Formula & Space group & Functional & Result \\
\hline
CFe6Zn2 & #123 & r2SCAN meta-GGA & ε′(633 nm) -6.5; absorptive part ε2 of the complex permittivity for 633 nm light 20 \\
Cs2NaSb2Y & #72 & r2SCAN+rVV10 & energy above the hull (EAH) 0.0 meV/atom; energy of cohesion 2.99 eV per atom; calculated density 4.17 g/cm3; formation energy with SOC -0.890 eV per atom \\